Compound	Space group	Functional	Energy of formation [eV per atom]
strontium lanthanum zinc oxide SrLa2ZnO5	Pna2_1	r²SCAN	-3.04
CuAuO(SeO3)	P-1	r2SCAN+rVV10	-0.56
gallium nitride Ga2N	P2_1	r²SCAN	-0.40
scandium gallium nitride ScGaN2	P3m1	r²SCAN	-1.23
calcium titanium selenide CaTiSe2	P2_1/m	r²SCAN	-1.73
nickel niobium nitride NiNb2N4	P-1	r²SCAN	-0.73
iridium vanadium oxide IrV2O5	Pm	r2SCAN+U	-1.99
Y2Cr3Sn5	Amm2	r²SCAN	-0.32
indium aluminum arsenide In3Al5As8	Pm	HSE06	-0.50
cobalt aluminum oxide CoAl3O6	R32	r2SCAN+U	-2.83
Fe(OH)3·H2O	R3	r2SCAN+U+rVV10	-1.19
Cs4TeS	I-4m2	r2SCAN+rVV10	-1.06